## α-cristobalite SiO2(101) with 4.9 single silanols per nm², etch step (*O)2(*S)SiF + CH3F(g) → (*O)2SiF2 + *S(CH3) (CH3F breaking the Si-S back bond; S in place of one of the site's O neighbours), 1.63 nm² cell
transition-state theory on HSE06-D3(BJ)//r2SCAN+rVV10 with a CCSD(T) cluster correction results
remark: r2SCAN+rVV10 missed its lab check on barriers
log10 of the forward rate per vacant site (s⁻¹) from the gas at a reactant partial pressure of 1 Torr and 25 °C: -29.4
log10 of the forward rate per vacant site (s⁻¹) from the gas at a reactant partial pressure of 1 Torr and 250 °C: -16.1
log10 of the forward rate per vacant site (s⁻¹) from the gas at a reactant partial pressure of 1 Torr and 600 °C: -8.8
log10 of the rate constant in s⁻¹ for reaction from the adsorbed state at 25 °C: -25.4
log10 of the rate constant in s⁻¹ for reaction from the adsorbed state at 250 °C: -9.9
log10 of the rate constant in s⁻¹ for reaction from the adsorbed state at 600 °C: -1.6

## Ge(100)-2×1 with both atoms of every dimer capped by a single H, reaction Ge-H* + HfCl4 → Ge-Cl* + HfHCl3 (ligand's swap with surface hydrogen), cell cross-section 1.28 nm² parallel to the surface
transition-state theory on rev-vdW-DF2//r2SCAN+rVV10 results
remark: not checked against measurements; the products lie above the transition state
log10 of the rate in s⁻¹ per unoccupied site for gas-phase reactant at 1 Torr crossing the barrier at 100 °C: -8.5
log10 of the rate in s⁻¹ per unoccupied site for gas-phase reactant at 1 Torr crossing the barrier at 200 °C: -6.5
log10 of the rate in s⁻¹ per unoccupied site for gas-phase reactant at 1 Torr crossing the barrier at 300 °C: -5.2
log10 of the rate in s⁻¹ per unoccupied site for gas-phase reactant at 1 Torr crossing the barrier at 400 °C: -4.3
log10 of the rate constant in s⁻¹ from the adsorbed state at 100 °C: -2.4
log10 of the rate constant in s⁻¹ from the adsorbed state at 200 °C: 0.7

## (2×1)-reconstructed Si(100) surface with each dimer atom capped by a single H, etch step (*Si)2(*SiH)SiH + HCl(g) → (*Si)2SiHCl + *SiH2 (HCl breaking the Si-Si dimer bond; biaxially strained by -2%), computational cell spanning 1.14 nm² in the surface plane
transition-state theory on HSE06-D3(BJ)//r2SCAN+rVV10 with a CCSD(T) cluster correction results
remark: r2SCAN+rVV10 missed its lab check on barriers
log10 of the forward rate per vacant site (s⁻¹) from the gas at a reactant partial pressure of 1 Torr and 25 °C: -21.7
log10 of the forward rate per vacant site (s⁻¹) from the gas at a reactant partial pressure of 1 Torr and 250 °C: -11.0
log10 of the forward rate per vacant site (s⁻¹) from the gas at a reactant partial pressure of 1 Torr and 600 °C: -5.2
log10 of the rate constant in s⁻¹ for reaction from the adsorbed state at 25 °C: -15.1

## otherwise bare Ge(001)-2×1 surface with a full top layer of Si atoms, reaction Si2H6(g) → SiH3* + SiH3* (dissociative adsorption; the two halves go to the two atoms of one dimer) at whichever two nearby dimer atoms give the lowest path (bare Si and bare Si), cell cross-section 2.56 nm² parallel to the surface
transition-state theory on r2SCAN+rVV10 results
remark: this method missed its lab check on barriers; a lower path may exist
log10 of the rate in s⁻¹ per unoccupied site for gas-phase reactant at 1 Torr crossing the barrier at 300 °C: 0.9
log10 of the rate in s⁻¹ per unoccupied site for gas-phase reactant at 1 Torr crossing the barrier at 400 °C: 1.1
log10 of the rate in s⁻¹ per unoccupied site for gas-phase reactant at 1 Torr crossing the barrier at 500 °C: 1.2
log10 of the rate constant in s⁻¹ from the adsorbed state at 300 °C: 6.7
log10 of the rate constant in s⁻¹ from the adsorbed state at 400 °C: 7.6
log10 of the rate constant in s⁻¹ from the adsorbed state at 500 °C: 8.2

## otherwise H-passivated 4H-SiC(000-1), reaction SiH3Cl(g) → SiH3* + Cl* (dissociative adsorption) at two neighbouring top atoms (bare C and bare C), cell cross-section 0.98 nm² parallel to the surface
transition-state theory on HSE06-D3(BJ)//r2SCAN+rVV10 results
remark: r2SCAN+rVV10 missed its lab check on barriers; a spin crossing wasn't calculated; its electronic state is in doubt
log10 of the rate in s⁻¹ per unoccupied site for gas-phase reactant at 1 Torr crossing the barrier at 1100 °C: 2.1
log10 of the rate in s⁻¹ per unoccupied site for gas-phase reactant at 1 Torr crossing the barrier at 1350 °C: 2.3
log10 of the rate in s⁻¹ per unoccupied site for gas-phase reactant at 1 Torr crossing the barrier at 1600 °C: 2.4
log10 of the rate constant in s⁻¹ from the adsorbed state at 1100 °C: 10.0
log10 of the rate constant in s⁻¹ from the adsorbed state at 1350 °C: 10.3

## β-Si3N4(0001) with mixed NH2 (6.0 per nm²) and NH (6.0 per nm²) termination, reaction N-Hf(C5H5)(NMe2)2* + N2H4 → N-Hf(C5H5)(NMe2)(NHNH2)* + HNMe2 (co-reactant's ligand exchange; following N-H* + HfCp(NMe2)3 → N-Hf(C5H5)(NMe2)2* + HNMe2; the grafted Hf is bonded to one NH of the surface), cell cross-section 1.50 nm² parallel to the surface
transition-state theory on HSE06-D3(BJ)//r2SCAN+rVV10 results
remark: r2SCAN+rVV10 missed its lab check on barriers
log10 of the rate in s⁻¹ per unoccupied site for gas-phase reactant at 1 Torr crossing the barrier at 100 °C: -3.9
log10 of the rate in s⁻¹ per unoccupied site for gas-phase reactant at 1 Torr crossing the barrier at 200 °C: -2.7
log10 of the rate in s⁻¹ per unoccupied site for gas-phase reactant at 1 Torr crossing the barrier at 300 °C: -1.9
log10 of the rate in s⁻¹ per unoccupied site for gas-phase reactant at 1 Torr crossing the barrier at 400 °C: -1.3
log10 of the rate constant in s⁻¹ from the adsorbed state at 100 °C: 0.8
log10 of the rate constant in s⁻¹ from the adsorbed state at 200 °C: 3.2

## fluorine-passivated wurtzite ZnO(10-10) with 11.9 fluorine atoms per nm², ligand transfer F* + HCOOH → HCOO* + HF, which hands HCOO to a top Zn atom (originally bonded to 4 F and 1 O), simulation cell with a 1.34 nm² cross-section parallel to the surface
transition-state theory on rev-vdW-DF2//r2SCAN+rVV10 results
remark: r2SCAN+rVV10 missed its lab check on barriers; a lower path may exist; the products lie above the transition state; the surface is metastable, as it has a lower form
base-10 logarithm of the forward rate per unoccupied site in s⁻¹, from the gas at 1 Torr, 250 °C: 4.1
base-10 logarithm of the forward rate per unoccupied site in s⁻¹, from the gas at 1 Torr, 350 °C: 3.5
log10 of the rate constant (s⁻¹) from the adsorbed state at 150 °C: 6.8
log10 of the rate constant (s⁻¹) from the adsorbed state at 250 °C: 7.9
log10 of the rate constant (s⁻¹) from the adsorbed state at 350 °C: 8.6

## adsorbate-free InP(001) in the 2×4 mixed-dimer structure, reaction In(CH3)3(g) → In(CH3)2* + CH3* (dissociative adsorption; In(CH3)2 goes to the P atom and CH3 to the In atom) at the two atoms of one dimer (bare In and bare P), cell cross-section 2.77 nm² parallel to the surface
transition-state theory on RPBE//r2SCAN+rVV10 results
remark: r2SCAN+rVV10 missed its lab check on barriers
log10 of the rate in s⁻¹ per unoccupied site for gas-phase reactant at 1 Torr crossing the barrier at 400 °C: -1.1
log10 of the rate in s⁻¹ per unoccupied site for gas-phase reactant at 1 Torr crossing the barrier at 550 °C: -0.8
log10 of the rate in s⁻¹ per unoccupied site for gas-phase reactant at 1 Torr crossing the barrier at 700 °C: -0.6